Calculated properties

r2SCAN+U gives MnNi$_2$O$_4$ (Cmmm, no. 65) a ΔE = E(FM) − E(lowest order, noncollinear included) of 75 meV per magnetic atom.